Within r2SCAN+rVV10 with HSE06 band edges + a hydrogenic model with r2SCAN's band mass, niobium on the molybdenum site in 2H-MoS₂ in No. 194 (remark: less sure for a partly filled d or f shell; this method missed its lab check) is found to have an ε(0/−) − Ev of 0.09 eV and an Ec − ε(0/−) of 1.39 eV.